near-interface Ga vacancy with 3 added H in an amorphous Al2O3/amorphous InGa3Zn2O8 stack, 2.2 Å deep in a-InGa3Zn2O8, measured from interface 1
functional: r2SCAN
remark: one site in one model; shallow levels aren't counted; includes a wider rearrangement of the stack
thermodynamically stable charge state with EF at the valence band maximum of amorphous InGa3Zn2O8: 3 e
thermodynamically stable charge state for EF at the a-InGa3Zn2O8 CBM: 0.00 e

W replacing Ga, plus added H, near the interface of an amorphous HfO2 layer on amorphous InGa3Zn2O8, 5.8 Å deep in a-InGa3Zn2O8, measured from interface 1
functional: HISS
remark: one site in one model; shallow levels aren't counted; includes a wider rearrangement of the stack
thermodynamically stable charge state with EF at the valence band maximum of amorphous InGa3Zn2O8: 4 e
thermodynamically stable charge state for EF at the a-InGa3Zn2O8 CBM: 3 e